DFT results

At the r²SCAN level, Pd impurity at the (21$\bar{3}$1) twin boundary of hcp Ru (most compressed Ru substitutional site, solute coverage 1/0.93 nm⁻²) (remark: this method missed its lab check) shows a segregation energy from a substitutional site in bulk Ru (negative if bound) of -0.11 eV. According to r²SCAN, F segregant at the N-terminated Ru(0001)/TiN(111) coincidence interface (substituting on the most compressed Ru site, one solute atom per 1.01 nm², matched at 16:13 surface cells, rotated by 13.9°, TiN strained by 0.3% and 0.3%) (remark: not checked against measurements; an idealized interface, with no sites tried inside the TiN) has a segregation energy from a substitutional site in bulk Ru (negative if bound) of -2.01 eV.